With r²SCAN, we obtain for Li4Ca3Ge2N6 in No. 12 a D_calc of 3.57 g/cm³, an energy above the convex hull of competing phases of -34 meV/atom and a cohesive energy per atom of 4.10 eV per atom.
With r²SCAN, we obtain for LiY2SbO6 in No. 14 a D_calc of 5.66 g/cm³, an energy above the convex hull of competing phases of 27 meV/atom and a cohesive energy per atom of 5.83 eV per atom.
Calculations on Ru2NbO6 in Pmmn with r²SCAN yield a D_calc of 6.57 g/cm³, an energy above the convex hull of competing phases of 41 meV/atom, a cohesive energy per atom of 5.79 eV per atom and a DOS at the Fermi level of 0.27 per eV per atom.
Calculations on SrLaPt2 in No. 38 with r²SCAN yield a D_calc of 9.97 g/cm³, an energy above the convex hull of competing phases of 34 meV/atom, a cohesive energy per atom of 5.35 eV per atom and a DOS at the Fermi level of 0.54 per eV per atom.